DFT results

r2SCAN+rVV10 predicts that the etch step (*N)2SiF2 + CH2F2(g) → (*N)SiF3 + *N(CH2F) (CH2F2 breaking the Si-N back bond; once the site has reacted with 1 HF; the site also has a dative bond to *NH2) on β-Si3N4(0001) with 6.0 NH2 and 6.0 NH per nm² (1.50 nm² cell) has a d(Si–F) of the new bond in the product of 1.68 Å and a d(N–C) of the new bond in the product of 1.45 Å.
r2SCAN+rVV10 gives the etch step (*O)2SiF2 + CH3F(g) → (*O)SiF3 + *OCH3 (CH3F breaking the Si-O back bond) on amorphous SiO2 slab carrying 4.1 F atoms per nm² of surface (site: Si, initial bonds: F 1.56 Å, F 1.58 Å, O 1.60 Å, O 1.61 Å, bond broken: 1.61 Å, cell area: 1.45 nm²) (remark: one patch of a glass that a learned potential made; one site of one small amorphous model; the surface is metastable, as it has a lower form) a newly formed Si–F bond distance in the product state of 1.57 Å and a newly formed O–C bond distance in the product state of 1.44 Å.
r2SCAN+rVV10 gives the etch step (*Ge)2(*GeH)SiH + F2(g) → (*Ge)2SiHF + *GeHF (F2 breaking the Si-Ge dimer bond) on Si0.5Ge0.5(100)-(2×1), with one H on each dimer atom (initial first coordination shell of one Si: H at 1.49 Å and Ge at 2.38, 2.39, 2.44 Å, in-plane cell area 1.22 nm²) (remark: one random arrangement of the alloy) a d(Si–F) of the new bond in the product of 1.60 Å and a d(Ge–F) of the new bond in the product of 1.77 Å.
r2SCAN+rVV10 gives the etch step (*Si)2(*SiH)Si(NH2) + HF(g) → (*Si)2SiF(NH2) + *SiH2 (HF breaking the Si-Si dimer bond) on H-terminated Si(100)-(2×1) (one H per dimer atom) (1.18 nm² slab model) a newly formed Si–F bond distance in the product state of 1.62 Å and a newly formed Si–H bond distance in the product state of 1.48 Å.